Calculated properties

compound; space group; system; theory; result
PbGeTe6; P4/mmm; +2.4% biaxial strain in the (110) plane, other dimensions held; TM; density of states within about 0.2 eV of the Fermi level 0.412 states/eV per atom
ZrMg2Ga; I4/mmm; on the lattice of ZrIn2Ga; HSE; "density of states within about 0.2 eV of the Fermi level 0.744 states/eV per atom; mean Fermi velocity 4.054 10⁵ m/s"